compound	symmetry	case	method	remark	result
gaseous Al2(C4H11OSi)2(CH2SiMe3)4 in the saturated vapor over solid Al2(C4H11OSi)2(CH2SiMe3)4 (C4H11OSi has SMILES C[Si](C)(C)C[O-], CH2SiMe3 has SMILES C[Si](C)(C)[CH2-])	-	molecular crystal, P-1 symmetry, primitive-cell Z = 2, hypothetical structure with the Ga analogue as template	r2SCAN+rVV10//rev-vdW-DF2	the same calculation in rev-vdW-DF2 missed its lab check on differences between like compounds; melting and decomposition are ignored	mole fraction in the saturated vapor at a total pressure of 1 Torr 1
CuAu-I ordered In0.5Ga0.5As	-	Ta on the Ga site, In and Ga in alternate (001) planes (the real alloy is mostly random), charge +2, atom: In with 4 As at 2.61 to 2.70 Å, 4.2 Å from the defect	HSE06 ΔSCF on r2SCAN geometries	such values missed their lab check, which had only other elements; one k-point can split like atoms by about 0.3 eV	In 3d core-level shift (CLS) referenced to the ideal bulk crystal 0.50 eV
Ru(acac) adsorbed on Al-terminated RuAl(100) precovered with 7.4 Al per nm²	-	1.61 nm² cell, acac: acetylacetonate	RPBE//rev-vdW-DF2	the same calculation in rev-vdW-DF2 missed its lab check on clean surfaces; the surface itself rearranges	ΔEf [Ru(s), CH4(g), H2O(g), H2(g) reference] 5.16 eV
clean monoclinic HfO2(001) substrate after N2H4 adsorption	-	molecularly adsorbed at 0.95 per nm²	r2SCAN+rVV10	the surface is metastable, as it has a lower form	shortest N(adsorbate)-Hf(surface) bond length 2.34 angstrom; shortest hydrogen bond donated by the adsorbate's N-H group, H···O distance 2.10 angstrom; largest N-H bond length change upon adsorption 0.010 angstrom; largest change in nitrogen-nitrogen bond length on adsorption -0.004 angstrom
gas-phase ligand metathesis Ir(hfac)(CO)2 + AlCl3 → IrCl(CO)2 + Al(hfac)Cl2	-	hfac: hexafluoroacetylacetonate	ωB97X-D3(BJ)	-	newly formed Ir–Cl bond distance in product 1 2.23 angstrom; Mayer bond order of the new Ir-Cl bond in the first product 0.98; Hirshfeld atomic charge of iridium in product 1 0.11 e; interatomic distance R(Al-O) of the newly created bond in the second product 1.83 angstrom; Mayer bond order between the newly bonded Al and O atoms in the second product 1.45; Hirshfeld charge at the Al center of the second product 0.49 e
Ta(NH3)Cp(CO)4 adsorbed on N-terminated ε-TaN(10-11)	-	-	rev-vdW-DF2	this method missed its lab check	formation energy with Ta(s), CH4(g), H2O(g), NH3(g) and H2(g) as reference species 8.62 eV
Ir(hfac)(CO)2 adsorbed on Ir(111) precovered with 11.2 Al per nm²	-	1.61 nm² cell, hfac: hexafluoroacetylacetonate	optB88-vdW//rev-vdW-DF2	the same calculation in rev-vdW-DF2 missed its lab check on clean surfaces; the surface itself rearranges; it may split as it lands; the search may have missed a lower arrangement of the layer; it binds differently on the clean surface	weakening of adsorption relative to the clean surface (positive if weaker) -3.12 eV
LaF3(0001) facet	-	reaction La(dmae)* + F* + Hdmae(g) → La(dmae)2* + HF(g) (dmae = 2-dimethylaminoethoxide) at a top La atom (originally bonded to 9 F), 1.33 nm² supercell	r2SCAN+rVV10	not checked against measurements; a state may be metastable; crowded by its periodic images	reaction energy for uptake of the ligand -0.01 eV
zinc oxide ZnO	-	missing O atom complexed with S on the O site, μ_tot(q = +2) = 0 μB, μ_tot(q = +1) = 1 μB, q = +1 in a metastable atomic configuration	DFT-r2SCAN	one charge is never the lowest (negative U); from an extrapolated curve; such barriers missed their lab check, and real ones can be far lower	classical electron-capture energy barrier from the crossing of the configuration-coordinate curves, initial charge +2 0.13 eV; Marcus barrier height for electron trapping at the defect with charge +2 0.14 eV; ΔEb for h⁺ capture (Marcus), initial charge state +1 0.00 eV
ordered Hf0.5Zr0.5O2	Pc	Sb on the Hf site, spin state with total moment 1 μB for defect charge 0 and 0 μB for defect charge -1	DD-r2SCAN	one charge is never the lowest (negative U); the host also self-traps holes; such barriers missed their lab check, and real ones can be far lower	classical h⁺ capture barrier (CCD curve crossing, q_initial = -1) 1.28 eV; ΔEb for h⁺ capture (Marcus), initial charge state -1 0.91 eV
reaction Pt(CH3)3(Cp)* → Pt(cyclo[CCHCHCHCH])(CH3)3* + H* on Si-terminated PtSi(011) (axes b < a < c) precovered with 5.7 I per nm²	-	supercell area of 1.58 nm²	harmonic transition-state theory on optB88-vdW//rev-vdW-DF2	the same calculation in rev-vdW-DF2 missed its lab check on clean surfaces' barriers; the surface itself rearranges; the layer rearranges into a higher form than its reference, and a lower one may exist; may be too fast, as any rise to the separated fragments isn't counted	log10 of the forward rate constant in s⁻¹ at 200 °C -7.4; log10 of the forward rate constant in s⁻¹ at 300 °C -4.1; log10 of the forward rate constant in s⁻¹ at 400 °C -1.8
amorphous In-Ga-Zn-O (In:Ga:Zn = 1:2:1)	-	Zn atom (bonded to 4 O; 3.81 Å from the defect) at interstitial H (charge -1; as H on metal; nearest metals Zn at 1.7 Å, Ga at 1.9 Å, Zn at 2.4 Å, Ga at 2.5 Å and In at 3.4 Å)	DFT-r2SCAN	not checked against measurements; a learned potential made the glass; usually not the lowest form at this charge; without the cell's charged background, about 0.2 eV higher per unit of positive charge; with the core hole its sign may differ	initial-state zinc 1s core-electron binding energy minus its mean value in the film without defects -0.15 eV; initial-state chemical shift of the Zn 1s XPS binding energy from the same atom's defect-free value -0.36 eV